| compound | functional | remark | thermodynamic energy threshold E$_{thr}$ at 0 K [eV] |
|---|---|---|---|
| the gas-phase ion-pair formation e⁻ + TiEt4 → TiEt3⁺ (rearranged) + C2H5⁻ + e⁻ | ωB97M-V//ωB97X-D3(BJ) | not checked against measurements | 8.24 |